PET-OMat-S+D3(BJ) (machine-learned potential) run on ScGa4N5 (I-4m2) finished: volume = 12.1 Å3/atom
hybrid DFT (HSE06) run on Ba₂LaTaO₆ (C2/m) finished: volume = 16.1 Å3/atom
vdW-DF3-opt1 run on PtGeSi (P-62m) finished: volume = 16.5 Å3/atom
MACE-MPA-0 (machine-learned potential) run on BaAgGa₃ (I4mm), (001) biaxial strain, ε = +0.8% finished: volume = 23.8 Å3/atom
DFT (r2SCAN) run on Mg3Te2S (Cc), +0.75% biaxial strain in the (001) plane finished: volume = 29.9 Å3/atom
HISS run on Ti2Tl (I4/mmm) finished: volume = 18.2 Å3/atom
MS-PBEl run on PtMgIn (F4̄3m) finished: volume = 21.1 Å3/atom
PET-MAD-S 1.6 (machine-learned potential) run on ordered Zn₀.₅Cd₀.₅O (P4̄m2) finished: volume = 13.8 Å3/atom